DFT results

C9H14Br5Cu2N [#2] by r2SCAN+rVV10 → hole mass 2° off [1−1−1] 2.4 m0
calcium iron gallium oxide Ca4FeGa3O10 [#14] by r2SCAN+U → mh* (∥ b) 4.9 m0, mh* (2° from a) 12 m0, valence-band hole effective mass at an angle of 2° to the reciprocal axis c* 35 m0